Relaxed structures from a DFT study of an ordered monolayer of the phosphonic acid C4H11O3P (R-PO(OH)2 → RPO3* + H2, R = butyl) on bare Pt(111)

They can include metastable forms, forms that only their symmetry keeps from distorting, and reference structures, such as a clean host or a free molecule. Many lattices were held, and may come from another functional. Learned potentials proposed many of the starting structures, and made any amorphous part.

A slab (4 C, 9 H, 3 O, 1 P and 12 Pt atoms), relaxed in rev-vdW-DF2 with the first 6 atoms held:
29
Lattice="-4.1634 2.4037 0 0 -4.8075 0 0 0 36" pbc="T T F"
Pt 0 -3.205 1
Pt -1.388 -0.801 1
Pt -2.776 1.603 1
Pt -2.776 -1.603 3.266
Pt 0 -1.603 3.266
Pt -1.388 0.801 3.266
Pt -4.16 -2.403 5.523
Pt -1.388 -2.404 5.571
Pt -2.775 0.003 5.571
Pt -4.161 -0.782 7.836
Pt -1.399 -0.806 7.835
Pt -2.76 -3.208 7.852
O -0.006 -3.317 9.89
O -1.295 -0.743 9.891
O -2.881 1.663 9.924
P -0.012 0.005 10.356
C -0.094 0.051 12.151
H -3.041 -0.575 12.312
H -1.083 0.492 12.368
H -0.116 -0.992 12.51
H -2.185 -2.064 12.708
C -3.152 -1.543 12.832
C -3.461 -1.322 14.314
H -0.276 -3.216 14.399
H -2.272 0.482 14.586
H -3.589 -2.299 14.813
H -1.425 -1.012 15.037
C -2.405 -0.507 15.052
H -2.684 -0.347 16.106

A slab (4 C, 9 H, 3 O, 1 P and 12 Pt atoms), relaxed in rev-vdW-DF2 with the first 6 atoms held:
29
Lattice="-4.1634 2.4037 0 0 -4.8075 0 0 0 36" pbc="T T F"
Pt 0 -3.205 1
Pt -1.388 -0.801 1
Pt -2.776 1.603 1
Pt -2.776 -1.603 3.266
Pt 0 -1.603 3.266
Pt -1.388 0.801 3.266
Pt 0 -4.798 5.555
Pt -1.394 -2.41 5.554
Pt -2.768 -0.006 5.554
Pt -2.765 -3.206 7.83
Pt -1.401 -0.803 7.836
Pt -0.001 -3.225 7.85
O -0.002 -3.09 9.924
O -1.293 -0.859 9.895
O -2.877 1.547 9.881
P -0.001 -1.596 10.355
H -1.991 0.76 12.243
C -4.142 0.903 12.15
H -0.101 -0.426 12.369
H -0.878 -2.016 12.528
H -2.824 -0.731 12.682
C -2.863 0.368 12.797
C -2.775 0.759 14.275
H -2.825 -2.946 14.354
H -0.609 -4.149 14.47
H -3.662 0.379 14.812
H -1.446 -0.836 14.941
C -1.51 0.263 14.966
H -1.475 0.576 16.022

A slab (4 C, 9 H, 3 O, 1 P and 12 Pt atoms), relaxed in rev-vdW-DF2 with the first 6 atoms held:
29
Lattice="-4.1634 2.4037 0 0 -4.8075 0 0 0 36" pbc="T T F"
Pt 0 -3.205 1
Pt -1.388 -0.801 1
Pt -2.776 1.603 1
Pt -2.776 -1.603 3.266
Pt 0 -1.603 3.266
Pt -1.388 0.801 3.266
Pt -2.775 -0.003 5.523
Pt -1.387 -2.408 5.572
Pt -4.162 2.401 5.571
Pt -2.767 -3.203 7.842
Pt -0.004 -3.226 7.847
Pt -1.368 -0.821 7.837
O -4.06 -0.756 9.914
O -1.483 -0.754 9.888
O -2.776 1.476 9.903
P -2.769 -0.01 10.362
C -2.706 -0.041 12.168
H -1.714 -2.933 12.31
H -1.863 -0.709 12.411
H -3.625 -0.536 12.525
H -3.429 1.926 12.714
C -2.512 1.321 12.838
C -2.162 1.167 14.32
H -1.234 0.571 14.405
H -1.186 -1.712 14.576
H -2.946 0.574 14.824
C -1.979 -2.314 15.047
H -2.905 -1.716 15.025
H -1.703 -2.464 16.103

A slab (8 C, 18 H, 6 O, 2 P and 28 Pt atoms), relaxed in rev-vdW-DF2 with the first 14 atoms held:
62
Lattice="-9.7146 -2.4037 0 0 -4.8075 0 0 0 36" pbc="T T F"
Pt -6.939 -5.609 1
Pt -4.163 -5.609 1
Pt -8.327 -3.205 1
Pt -5.551 -3.205 1
Pt -2.776 -3.205 1
Pt 0 -3.205 1
Pt -1.388 -0.801 1
Pt -8.327 -6.41 3.266
Pt -6.939 -4.006 3.266
Pt -4.163 -4.006 3.266
Pt -1.388 -4.006 3.266
Pt -5.551 -1.603 3.266
Pt -2.776 -1.603 3.266
Pt 0 -1.603 3.266
Pt -8.347 -4.808 5.538
Pt -5.536 -4.812 5.544
Pt -0.009 -4.809 5.53
Pt -6.941 -2.431 5.53
Pt -4.163 -2.406 5.535
Pt -2.774 -4.811 5.598
Pt -1.401 -2.405 5.594
Pt -9.704 -5.614 7.83
Pt -6.951 -5.64 7.774
Pt -8.308 -3.242 7.837
Pt -5.598 -3.238 7.842
Pt -4.201 -5.615 7.854
Pt -2.779 -3.234 7.874
Pt -1.415 -0.828 7.874
O -9.637 -5.731 9.887
O -4.267 -5.749 9.927
O -8.363 -3.154 9.913
O -5.535 -3.172 9.916
O -2.939 -3.155 9.933
O -1.241 -0.741 9.938
P -9.654 -2.408 10.366
P -4.244 -2.433 10.381
H -8.258 -5.432 12.109
C -9.62 -7.122 12.161
C -4.272 -2.432 12.181
H -2.948 -0.731 12.38
H -0.836 -4.197 12.45
H -4.357 -3.486 12.502
H -7.485 -2.172 12.462
H -5.213 -1.927 12.463
H -9.676 -3.34 12.562
H -2.145 -2.288 12.568
C -8.383 -6.373 12.676
C -3.068 -1.736 12.825
H -7.122 -4.354 14.12
C -8.477 -6.067 14.173
C -3.227 -1.63 14.344
H -9.401 -5.489 14.364
H -6.347 -5.887 14.584
H -4.154 -1.071 14.568
C -7.267 -5.29 14.689
H -1.911 -4.724 14.664
H -8.587 -2.201 14.741
H -3.374 -2.641 14.768
H -1.108 -1.489 14.862
C -2.05 -0.945 15.038
H -7.374 -5.028 15.753
H -2.204 -0.887 16.126

A slab (8 C, 18 H, 6 O, 2 P and 28 Pt atoms), relaxed in rev-vdW-DF2 with the first 14 atoms held:
62
Lattice="-5.5512 -4.8075 0 1.3878 -7.2112 0 0 0 36" pbc="T T F"
Pt -4.163 -10.416 1
Pt -2.776 -8.012 1
Pt 0 -8.012 1
Pt -4.163 -5.609 1
Pt -1.388 -5.609 1
Pt -2.776 -3.205 1
Pt 0 -3.205 1
Pt -4.163 -8.814 3.266
Pt -1.388 -8.814 3.266
Pt -2.776 -6.41 3.266
Pt 0 -6.41 3.266
Pt -4.163 -4.006 3.266
Pt -1.388 -4.006 3.266
Pt 0 -1.603 3.266
Pt -2.79 -9.621 5.539
Pt -4.166 -7.208 5.539
Pt -1.381 -7.218 5.547
Pt -2.768 -4.823 5.55
Pt -5.536 -4.807 5.575
Pt -0.001 -4.794 5.559
Pt -1.376 -2.385 5.563
Pt -2.744 -8.032 7.781
Pt -1.412 -5.587 7.831
Pt -2.779 -3.211 7.817
Pt -4.14 -10.417 7.86
Pt -0.004 -8.05 7.879
Pt -4.169 -5.583 7.869
Pt -0.029 -3.221 7.858
O -2.863 -8.023 9.809
O -4.247 -10.51 9.935
O -1.283 -5.599 9.882
O 0.107 -3.127 9.933
O -0.066 -7.879 9.958
O -4.086 -5.753 9.951
P -4.106 -7.257 10.355
P -0.029 -6.38 10.377
H -3.361 -9.516 12.102
H -2.003 -8.43 12.084
C -3.923 -7.416 12.148
C -0.129 -6.283 12.178
H -1.187 -6.455 12.435
H 0.094 -5.235 12.442
C -2.994 -8.575 12.544
H -3.534 -6.453 12.522
H -4.93 -7.546 12.578
H -5.111 -4.702 12.59
H -0.868 -1.08 12.594
C 0.784 -7.267 12.912
H -3.607 -3.586 14.027
H -2.27 -2.425 14.021
C -2.854 -8.714 14.059
C -1.884 -9.832 14.437
C 0.674 -7.147 14.434
H -3.847 -8.9 14.511
H -2.511 -7.753 14.489
H -0.38 -7.281 14.734
H 0.947 -6.122 14.741
H -4.327 -5.631 14.921
H -0.124 -1.98 14.932
C 0.16 -0.945 15.18
H -1.784 -9.942 15.529
H 0.068 -0.826 16.271

A slab (8 C, 18 H, 6 O, 2 P and 28 Pt atoms), relaxed in rev-vdW-DF2 with the first 14 atoms held:
62
Lattice="-9.7146 -2.4037 0 0 -4.8075 0 0 0 36" pbc="T T F"
Pt -6.939 -5.609 1
Pt -4.163 -5.609 1
Pt -8.327 -3.205 1
Pt -5.551 -3.205 1
Pt -2.776 -3.205 1
Pt 0 -3.205 1
Pt -1.388 -0.801 1
Pt -8.327 -6.41 3.266
Pt -6.939 -4.006 3.266
Pt -4.163 -4.006 3.266
Pt -1.388 -4.006 3.266
Pt -5.551 -1.603 3.266
Pt -2.776 -1.603 3.266
Pt 0 -1.603 3.266
Pt -5.558 -4.814 5.531
Pt -2.777 -4.836 5.539
Pt -4.188 -2.407 5.537
Pt -1.381 -2.402 5.529
Pt -8.32 -4.813 5.572
Pt -0.006 -4.794 5.563
Pt -6.955 -2.412 5.592
Pt -4.149 -5.641 7.839
Pt -5.551 -3.21 7.831
Pt -2.796 -3.224 7.775
Pt -0.05 -3.244 7.847
Pt -6.974 -5.632 7.869
Pt -8.341 -3.218 7.857
Pt -1.443 -0.809 7.86
O -6.796 -5.58 9.94
O -4.205 -5.57 9.915
O -8.496 -3.271 9.902
O -5.488 -3.348 9.887
O -0.093 -3.1 9.911
O -1.373 -0.878 9.946
P -5.501 -4.832 10.368
P -0.067 -1.612 10.375
H -4.104 -3.04 12.069
C -5.457 -4.73 12.166
C -9.674 -4.069 12.169
H -8.456 -2.289 12.315
H -8.891 -4.82 12.369
H -3.309 -4.573 12.425
H -6.38 -4.2 12.464
H -0.91 -2.075 12.549
H -5.508 -5.755 12.575
H -0.443 -4.438 12.729
C -4.21 -3.974 12.652
C -9.317 -2.741 12.842
H -2.918 -1.936 14.039
C -4.272 -3.642 14.144
C -8.98 -2.951 14.321
H -5.185 -3.047 14.345
H -8.166 -3.693 14.396
H -2.124 -3.469 14.476
H -7.685 -6.023 14.557
C -3.04 -2.87 14.615
H -4.379 -4.574 14.73
H -0.135 -0.997 14.835
C -8.562 -6.483 15.044
H -9.372 -5.738 15.044
H -3.107 -2.603 15.681
H -8.294 -6.687 16.093

A slab (4 C, 9 H, 3 O, 1 P and 16 Pt atoms), relaxed in rev-vdW-DF2 with the first 8 atoms held:
33
Lattice="-5.5512 0 0 0 -4.8075 0 0 0 36" pbc="T T F"
Pt -2.776 -3.205 1
Pt 0 -3.205 1
Pt -4.163 -0.801 1
Pt -1.388 -0.801 1
Pt -4.163 -4.006 3.266
Pt -1.388 -4.006 3.266
Pt -2.776 -1.603 3.266
Pt 0 -1.603 3.266
Pt -4.161 -2.452 5.549
Pt -1.391 -2.422 5.54
Pt -2.767 -0.019 5.567
Pt -0.012 -0.025 5.561
Pt -5.527 -3.275 7.844
Pt -4.167 -0.873 7.807
Pt -2.804 -3.281 7.887
Pt -1.395 -0.848 7.86
O -0.067 -3.17 9.891
O -1.413 -0.97 9.944
O -2.666 -3.204 9.973
P -1.364 -2.46 10.402
H -4.893 -0.582 11.126
H -4.081 -2.014 11.741
C -4.608 -1.099 12.06
H -2.831 -4.7 12.236
C -1.209 -2.538 12.198
H -0.792 -3.544 12.363
H -2.217 -2.528 12.634
C -0.309 -1.476 12.848
C -3.685 -0.189 12.858
H -0.906 -0.573 13.045
H -4.207 -4.075 13.17
H -0.015 -1.862 13.844
H -3.309 -0.678 13.775

A slab (4 C, 9 H, 3 O, 1 P and 16 Pt atoms), relaxed in rev-vdW-DF2 with the first 8 atoms held:
33
Lattice="2.7756 4.8075 0 -2.7756 4.8075 0 0 0 36" pbc="T T F"
Pt 0 1.603 1
Pt -1.388 4.006 1
Pt 1.388 4.006 1
Pt 0 6.41 1
Pt 0 3.205 3.266
Pt -1.388 5.609 3.266
Pt 1.388 5.609 3.266
Pt 0 8.012 3.266
Pt -2.773 4.805 5.543
Pt -0.011 4.808 5.541
Pt -1.393 7.199 5.538
Pt 1.384 7.209 5.593
Pt 1.37 3.994 7.772
Pt -0.038 1.596 7.874
Pt -1.403 3.972 7.888
Pt -0.005 6.41 7.869
O 0.067 1.51 9.943
O -0.125 6.369 9.936
O -1.374 4.108 9.973
P -1.402 5.604 10.406
H 1.698 3.022 12.204
C -1.379 5.682 12.204
H 0.022 2.525 12.466
H -0.367 5.367 12.512
H -2.093 4.93 12.583
C 1.067 2.28 12.729
C 1.283 2.394 14.239
H 1.456 4.568 14.292
H -0.43 7 14.47
H -0.185 3.964 14.62
H 0.704 1.605 14.755
C 0.886 3.764 14.789
H 1.076 3.838 15.87

A slab (4 C, 9 H, 3 O, 1 P and 16 Pt atoms), relaxed in rev-vdW-DF2 with the first 8 atoms held:
33
Lattice="-5.5512 0 0 0 -4.8075 0 0 0 36" pbc="T T F"
Pt -2.776 -3.205 1
Pt 0 -3.205 1
Pt -4.163 -0.801 1
Pt -1.388 -0.801 1
Pt -4.163 -4.006 3.266
Pt -1.388 -4.006 3.266
Pt -2.776 -1.603 3.266
Pt 0 -1.603 3.266
Pt -4.159 -2.412 5.542
Pt -1.397 -2.414 5.538
Pt -2.779 -4.806 5.569
Pt 0 -0.04 5.568
Pt -2.785 -3.249 7.841
Pt -0.008 -3.21 7.795
Pt -4.203 -0.806 7.891
Pt -1.368 -0.806 7.87
O -2.781 -3.124 9.904
O -1.477 -0.904 9.936
O -4.081 -0.909 9.978
P -2.773 -1.642 10.395
H -1.268 -3.39 11.989
C -2.685 -1.758 12.189
H -0.534 -1.847 12.429
H -3.589 -2.31 12.503
C -1.407 -2.496 12.625
H -2.746 -0.741 12.614
H -0.011 -4.548 13.829
C -1.44 -2.923 14.093
H -2.33 -3.558 14.262
H -4.841 -3.043 14.444
C -0.181 -3.689 14.5
H -1.57 -2.037 14.742
H -0.25 -4.072 15.53
